Calculated properties

C₁₂H₁₆Te₂ [P2₁] | r²SCAN+rVV10 | average net Bader charge per C atom -0.12 e
TaCrSi [Pnma] | r²SCAN + spin-orbit coupling | orbital contribution to the Ta magnetic moment with spins oriented along the c axis -0.008 Bohr magnetons | orbital contribution to the Cr magnetic moment with spins oriented along the c axis 0.003 Bohr magnetons | orbital moment of Ta for a-axis magnetisation -0.001 Bohr magnetons | orbital moment of Cr for a-axis magnetisation 0.001 Bohr magnetons
YAuTe₂ [Cm] | r²SCAN+rVV10 and r²SCAN | electron polaron effective mass 0.78 m₀
indium monosulfide [Pnnm], Br substituting for S (BrS) | r²SCAN with HSE06 band edges (remark: further charges may be stable) | (+/-) CTL above the VBM 2.14 eV | (+/-) CTL below the CBM 0.06 eV
L-antimony(III) oxyfluoride [Pnma] | r²SCAN+rVV10 and r²SCAN | electron polaron effective mass 1.9 m₀ | effective mass of the hole polaron 3.2 m₀
MnRu₃ [P6₃/mmc] | DFT-r2SCAN | mean spins by Hirshfeld partitioning (Mn) 3.17 μB
K₂Na₂HgAs₂ [R3̄m] | r²SCAN+rVV10 | mercury electric field gradient (Vzz) -70.0 ×10²¹ V/m² | electric field gradient asymmetry η at the mercury nucleus 0.00 | unsigned quadrupole coupling constant (QCC) of Hg 655 MHz | Hg NQR frequency ν_NQR (highest line) 328 MHz
L21 Fe₂NbAl, conduction electrons | HSE06 + spin-orbit coupling | (PF/τ)_max (300 K) 5.9 ×10¹⁰ W/(m K² s) | (PF/τ)_max (600 K) 16 ×10¹⁰ W/(m K² s) | (PF/τ)_max (900 K) 27 ×10¹⁰ W/(m K² s)
NiPd₂Pt₆ [C2/m] | r²SCAN + spin-orbit coupling | mL(Ni) with the spin axis along [0.02 0 1] 0.018 Bohr magnetons | mL(Pd) with the spin axis along [0.02 0 1] 0.004 Bohr magnetons | orbital moment μL of Ni for b-axis magnetisation -0.003 Bohr magnetons | orbital moment μL of Pd for b-axis magnetisation -0.005 Bohr magnetons
Cu₂CdSiSe₂S₂ [C2] | DFT-r2SCAN | square root of the a-axis mean-square displacement of S at 298 K 0.092 Å | RMS atomic displacement (S, b axis, 298 K) 0.098 Å | rms vibrational amplitude of sulfur in the c direction at 298 K 0.098 Å
Ti₆NiCu [I4/mmm] | DFT-r2SCAN | Weiss temperature 0.19 K
Ba₃Al₂F₁₂ [Pnnm], Al interstitial (Alᵢ), in the growth regime where the defect forms most readily | r²SCAN with HSE06 band edges | midgap formation energy 0.66 eV
CaIr₂Al₅ [Immm], 193Ir Mössbauer parameters | DFT-r2SCAN | quadrupole splitting ΔEQ of Ir 2.63 mm/s | iridium electric field gradient (Vzz) 16.8 ×10²¹ V/m² | electric field gradient asymmetry η at the iridium nucleus 0.29
potassium difluoroiodate [Pca2₁] | DFT-r2SCAN | barrier height for polarisation switching, upper bound 203 meV/atom | polar double-well depth (upper bound) 103 meV/atom | upper bound on the ideal switching field 88.3 MV/cm
Y₈C₅ [C2/m] | DFT-r2SCAN | DOS(EF) 0.13 per eV per atom
monoclinic double perovskite Sr₂CaMoO₆, hole carriers | r²SCAN + spin-orbit coupling (remark: The holes are so heavy that they may hop rather than move in bands, which the calculation assumes) | (PF/τ)_max (300 K) 11 ×10¹⁰ W/(m K² s) | (PF/τ)_max (600 K) 12 ×10¹⁰ W/(m K² s) | (PF/τ)_max (900 K) 14 ×10¹⁰ W/(m K² s)
I4/mmm HfH2(101) on P-3m1 SiTe2(10-10) | r²SCAN+rVV10 (remark: the work of separation missed its lab check) | work function of the film minus that of the substrate -1.49 eV
Fe(CO₃)(O₂) [P1] | r²SCAN + spin-orbit coupling | magnetocrystalline anisotropy constant 0.38 MJ/m³ | E_MAE 0.18 meV per magnetic atom
silver ditungstate [P1̄], Cr substituting for W (CrW), Wyckoff position 2i (0.23, 0.25, 0.72), chemical potentials set by the decomposition products | r²SCAN with HSE06 band edges | charge-state 0 formation energy (EF at the VB maximum) 0.97 eV | charge-state -1 formation energy (EF at the VB maximum) 2.43 eV | charge-state -2 formation energy (EF at the VB maximum) 4.93 eV
indium gallium zinc oxide [R3m], Hf substituting for Ga (HfGa), in the growth regime where the defect forms most readily | r²SCAN with HSE06 band edges (remark: further charges may be stable) | midgap formation energy -0.41 eV
Pd₅AuSb [P4/mmm], 197Au Mössbauer parameters | DFT-r2SCAN | quadrupole splitting ΔEQ of Au 0.02 mm/s
Zr₄MnZn₃ [P4/mmm] | DFT-r2SCAN | molecular-field ordering temperature 1390 K | Weiss temperature 1380 K
YPt₅Al₂ [I4/mmm], neutral Y vacancy (VY), in the yttrium-rich limit | DFT-r2SCAN | formation energy before geometry optimization 5.15 eV
BaPdRhO₆ [P312] | r²SCAN + spin-orbit coupling | orbital contribution to the Rh magnetic moment with spins oriented along the c axis 0.019 Bohr magnetons | Rh orbital magnetic moment (spin quantization axis along [1 1̄ 0]) 0.022 Bohr magnetons | O orbital magnetic moment (spin quantization axis along [1 1̄ 0]) 0.008 Bohr magnetons
CaAuZn₅ [Pnma], 197Au Mössbauer parameters | DFT-r2SCAN | quadrupole splitting ΔEQ of Au -1.10 mm/s | gold electric field gradient (Vzz) -10.3 ×10²¹ V/m² | electric field gradient asymmetry η at the gold nucleus 0.26
Pd3Au [I4/mmm] | DFT-r2SCAN | spin wave stiffness D 471 meV Å² | exchange constant A 2.4 pJ/m
4H SiC(0001)A/rhombohedral MoS₂(0001) heterostructure | r²SCAN+rVV10 with HSE06 band edges | VBO (film relative to the substrate) -1.48 eV | CBO (film relative to the substrate) 0.25 eV
FePt₅P [P4/mmm] | r²SCAN + spin-orbit coupling | magnetocrystalline anisotropy constant 0.62 MJ/m³ | E_MAE 0.40 meV per magnetic atom
Ba₃(BO₃)P [P6₃/mmc], F substituting for O (FO), in the growth regime where the defect forms most readily | r²SCAN with HSE06 band edges | charge-state +1 formation energy (EF at the VB maximum) 0.26 eV
Ti₄CrRu₃ [P4/mmm] | r²SCAN + spin-orbit coupling | magnetocrystalline anisotropy constant -0.052 MJ/m³ | E_MAE -0.038 meV per magnetic atom
Ni₂Pd₄Cu₃ [C2/m] | r²SCAN + spin-orbit coupling | magnetocrystalline anisotropy constant 0.18 MJ/m³ | E_MAE 0.066 meV per magnetic atom | anisotropy field 2.0 T | magnetic hardness parameter κ 2.07 | upper limit of the energy product 11 kJ/m³
ScTi5 [P-62m] | DFT-r2SCAN | average net Bader charge per Ti atom -0.17 e